{"compound": "SrYSi4N7", "space_group": "P63mc", "method": "DFT-r2SCAN", "remark": "signs depend on the cell's orientation", "second-order NLO tensor element d33 [pm/V]": -6.12, "second-order NLO tensor element d31 [pm/V]": 2.46}
{"compound": "beta-AgVO3", "space_group": "Cm", "method": "DFT-r2SCAN", "remark": "signs depend on the cell's orientation", "second-order NLO tensor element d33 [pm/V]": 6.94, "second-order NLO tensor element d32 [pm/V]": -5.37, "second-order NLO tensor element d11 [pm/V]": 2.48, "second-order NLO tensor element d31 [pm/V]": 1.29, "second-order NLO tensor element d13 [pm/V]": 0.75, "second-order NLO tensor element d12 [pm/V]": -0.74}
{"compound": "MgBeS2", "space_group": "I-42d", "method": "DFT-r2SCAN", "remark": "signs depend on the cell's orientation", "second-order NLO tensor element d14 [pm/V]": 1.95}
{"compound": "Ca2Ta2O7 (calcium pyrotantalate)", "space_group": "Cmc21", "method": "DFT-r2SCAN", "remark": "signs depend on the cell's orientation", "second-order NLO tensor element d33 [pm/V]": 1.56, "second-order NLO tensor element d32 [pm/V]": 1.08, "second-order NLO tensor element d31 [pm/V]": 0.34}
{"compound": "Ba3SrMg2Te2O12", "space_group": "R3m", "method": "DFT-r2SCAN", "remark": "signs depend on the cell's orientation", "second-order NLO tensor element d33 [pm/V]": -0.26, "second-order NLO tensor element d22 [pm/V]": 0.17, "second-order NLO tensor element d31 [pm/V]": 0.11}
{"compound": "ordered Mg0.25Hg0.75S", "space_group": "P-43m", "method": "DFT-r2SCAN", "remark": "signs depend on the cell's orientation", "second-order NLO tensor element d14 [pm/V]": 45.7}
{"compound": "Ba5OSe4", "space_group": "I4", "method": "DFT-r2SCAN", "remark": "signs depend on the cell's orientation", "second-order NLO tensor element d33 [pm/V]": 7.29, "second-order NLO tensor element d31 [pm/V]": -0.42}
{"compound": "Ag2GeSe2S", "space_group": "Cmc21", "method": "DFT-r2SCAN", "remark": "signs depend on the cell's orientation", "second-order NLO tensor element d33 [pm/V]": 97.1, "second-order NLO tensor element d32 [pm/V]": -65.7, "second-order NLO tensor element d31 [pm/V]": -63.0}